{"compound": "monoclinic SnPb2Cd2S5", "space_group": "#8", "method": "PBEsol", "remark": "doubtful: the cell and its end members may not have kept one structure", "mixing energy relative to Pb3Cd2S5 and Sn3Cd2S5 in the C2/m structure [meV atom⁻¹]": 0.178}
{"compound": "trigonal Hf6CuAs2", "space_group": "#157", "system": "point defect V_Hf (q = 0) (11-fold site), supercell size: 27 atoms", "method": "PBEsol", "density of electronic states g(E) within roughly 0.4 eV on either side of the Fermi level [states/eV per atom]": 0.785}
{"compound": "cubic CaGa2O4", "space_group": "#227", "system": "point defect H_i (q = 0), 28-atom cell, chemical potentials of the pure elements", "method": "LDA", "remark": "doubtful: it includes the strain energy of another functional's geometry", "defect formation enthalpy ΔHf [eV]": 1.52}
{"compound": "NaCl-type NpN", "system": "point defect V_Np (q = 0), supercell size: 32 atoms", "method": "HSEsol", "largest local magnetic moment (spin contribution) [μ_B]": 2.848}
{"compound": "trigonal MgYAu2Zn2", "space_group": "#164", "system": "point defect Ga_Zn, 1 out of 12", "method": "PBEsol", "substitutional energy [eV]": -0.30}
{"compound": "cubic Y2CoZn", "space_group": "#225", "system": "point defect Zn_Y (q = 0), supercell size: 32 atoms", "method": "PBEsol", "density of electronic states g(E) within roughly 0.4 eV on either side of the Fermi level [states/eV per atom]": 0.757, "spin polarisation near the Fermi level [%]": -4.03, "total magnetic moment per cell [μ_B]": 1.356, "largest local magnetic moment (spin contribution) [μ_B]": 0.472}
{"compound": "(001) monoclinic TlHfSe2Cl surface", "space_group": "#11", "system": "8.5 Å thick", "method": "N12", "electron affinity (EA) [eV]": 4.29}
{"compound": "monoclinic MgZrTa2O8", "space_group": "#3", "system": "point defect V_O (q = 0) (site 4 of 4), 24-atom cell, chemical potentials of the pure elements", "method": "PBEsol", "defect formation enthalpy ΔHf [eV]": 6.03}
{"compound": "rhombohedral Ga3Al5P4As4", "space_group": "#160", "system": "point defect V_P (q = 0) (site 3 of 4), supercell size: 48 atoms", "method": "mTASK", "remark": "doubtful", "total magnetic moment per cell [μ_B]": 1}
{"compound": "Ni9ZnGa2", "space_group": "P4/mmm", "method": "r²SCAN", "unit cell dimension a [angstrom]": 3.539, "lattice parameter c [angstrom]": 10.60}
{"compound": "(100) orthorhombic RhPt2B surface", "space_group": "#59", "system": "4.2 Å thick", "method": "HSE06", "vacuum work function [eV]": 5.03}
{"compound": "WCo2Ga", "space_group": "P4/mmm", "system": "neutral Ga-on-W antisite, 32-atom cell, from the pure elements", "method": "SOGGA11", "remark": "doubtful: it includes the strain energy of another functional's geometry", "defect formation enthalpy ΔHf [eV]": 0.06}
{"compound": "cubic Ti6PdSb", "space_group": "#200", "method": "r2SCAN-L", "formation energy per atom [eV/atom]": -0.34}
{"compound": "TiSnTaS6", "space_group": "Cm", "system": "sheet, 1 layer", "method": "r2SCAN+rVV10+SOC", "formation energy per atom [eV/atom]": -1.05}
{"compound": "Al6N2P3As", "space_group": "Cm", "system": "Pb substituting for Al (site 6 of 6), 1 in 18", "method": "HSE06", "computed largest energy gap near the Fermi level [eV]": 0.551, "computed energy separation between the highest filled and lowest empty states [eV]": 0.000}
{"compound": "(11-20) rhombohedral CaPuO4 surface", "space_group": "#166", "system": "3.8 Å thick", "method": "PBEsol+U", "computed band gap [eV]": 0.78}
{"compound": "La2Sn2O7", "space_group": "Fd-3m", "system": "Nd substituting for La, 1 in 8", "method": "HISS", "remark": "doubtful", "computed largest energy gap near the Fermi level [eV]": 5.351, "experiment": "undoped La2Sn2O7 (cubic, Fd-3m): optical gap 3.93 eV (hydrothermal powder, 13 nm crystallites, from absorption edge, UV-vis diffuse reflectance)"}
{"compound": "orthorhombic WV2IrO8", "space_group": "#44", "system": "point defect v_O (q = 0) (site 4 of 4), 36-atom cell, chemical potentials of the pure elements", "method": "PBEsol", "remark": "doubtful", "defect formation enthalpy ΔHf [eV]": 4.05}
{"compound": "rhombohedral HfSeHBr", "space_group": "#160", "method": "rVV10", "harmonic average of the effective mass of holes over crystal directions [m_0]": 0.747, "Voigt–Reuss–Hill shear modulus [GPa]": 24.02, "isotropic Young's modulus in the Voigt–Reuss–Hill (VRH) scheme [GPa]": 60.88, "c11 [GPa]": 143.9, "c12 [GPa]": 41.62}
{"compound": "monoclinic Mo2SSe2Te", "space_group": "#8", "system": "two-dimensional (2D) nanosheet, 2 ML", "method": "r2SCAN+D3(BJ)", "remark": "doubtful", "electron affinity (EA) [eV]": 4.16}
{"compound": "SrLaSi4", "space_group": "I-4m2", "system": "Ba substituting for Sr, 1 in 9", "method": "r²SCAN", "substitutional energy [eV]": 0.24}
{"compound": "PbFe2HfO6", "space_group": "Amm2", "system": "H substituting for O (next to 1 Fe and 1 Hf), 16.7% H", "method": "r²SCAN", "remark": "not the ground state", "total magnetic moment per cell [μ_B]": 9, "largest local magnetic moment (spin contribution) [μ_B]": 3.798}
{"compound": "(100) monoclinic In2Ga2S3Se3 surface", "space_group": "#5", "system": "19.0 Å thick", "method": "PBEsol", "electron affinity (EA) [eV]": 5.44}
{"compound": "Pd2Ag5", "space_group": "C2/c", "system": "(001) surface, 7.3 Å film", "method": "HSE06", "vacuum work function [eV]": 4.28}